Calculated properties

rev-vdW-DF2//r²SCAN+rVV10 gives SiMe2(NMe2)2 adsorbed on a free monolayer of MoS2, with one top S in 16 missing (0.72 intact molecules per nm²) (remark: not checked against measurements) an E_ad (negative values indicate attraction to the surface) of -0.59 eV.
RPBE//rev-vdW-DF2 gives c-CH2CH2CH2CH2CH2CH2/Ru(0001) (remark: the same calculation in rev-vdW-DF2 missed its lab check) an adsorption energy, with more negative values meaning stronger binding of 0.42 eV and an energy of formation from CH4(g) and H2(g) of 5.13 eV.
ωB97M-V//r²SCAN+rVV10 predicts that ZrCp2Cl2 adsorbed on α-cristobalite SiO2(101) with 4.9 single silanols per nm² (0.61 intact molecules per nm²) (remark: the same calculation in r2SCAN+rVV10 missed its lab check) has an E_ad (negative values indicate attraction to the surface) of -0.98 eV.
RPBE-D3//r²SCAN+rVV10 predicts that tricarbonyl(1,3-cyclohexadiene)ruthenium adsorbed on Si(100)-(2×1), with one H on each dimer atom (0.85 intact molecules per nm²) (remark: not checked against measurements) has an E_ad (negative values indicate attraction to the surface) of -0.46 eV.
RPBE-D3//r²SCAN+rVV10 predicts that MeSH adsorbed on hydroxylated anatase TiO2(001), with 4.7 terminal OH per nm² (0.78 intact molecules per nm²) (remark: not checked against measurements; the real surface's reconstruction is left out) has an E_ad (negative values indicate attraction to the surface) of -0.46 eV.
ωB97M-V//r²SCAN+rVV10 gives the NH2/Si0.5Ge0.5(100) adsorption system, clean p(2×2) substrate with buckled dimers (0.82 intact molecules per nm²) (remark: the same calculation in r2SCAN+rVV10 missed its lab check; one random arrangement of the alloy) an E_ad (negative values indicate attraction to the surface) of -3.74 eV.
ωB97M-V//r²SCAN+rVV10 predicts that N2 on F-terminated monoclinic HfO2(-111), 18.3 F per nm² (0.76 intact molecules per nm²) (remark: not checked against measurements; the surface is metastable, as it has a lower form) has an E_ad (negative values indicate attraction to the surface) of -0.23 eV.
RPBE-D3//r²SCAN+rVV10 predicts that dicobalt hexacarbonyl tert-butylacetylene adsorbed on β-Si3N4(0001) with 6.0 OH and 6.0 NH per nm² (coverage 0.67 per nm², intact) (remark: not checked against measurements; the surface is metastable, as it has a lower form) has an E_ad (negative values indicate attraction to the surface) of -0.73 eV.
rev-vdW-DF2 gives CoCp2 adsorbed on bare Cu(111) (coverage 1.14 per nm², intact) (remark: the same calculation in r2SCAN+rVV10 missed its lab check) an E_ad (negative values indicate attraction to the surface) of -1.06 eV.
r²SCAN+rVV10 predicts that EtOH adsorbed on fluorinated α-Al2O3(0001), with 15.3 bridging F per nm² (0.73 intact molecules per nm²) (remark: not checked against measurements) has an E_ad (negative values indicate attraction to the surface) of -0.29 eV.
RPBE//rev-vdW-DF2 gives the IrI3/Ir(111) adsorption system (remark: the same calculation in rev-vdW-DF2 missed its lab check) an adsorption energy, with more negative values meaning stronger binding of -4.01 eV and a formation energy relative to Ir(s), HI(g) and H2(g) of -2.48 eV.
rev-vdW-DF2 gives the BBr3/Mo(111) adsorption system (remark: this method missed its lab check; some starts fell apart, so it may be short-lived) an adsorption energy, with more negative values meaning stronger binding of -3.04 eV and a reaction energy to form it from the gases HBr, BH3 and H2 of -5.13 eV.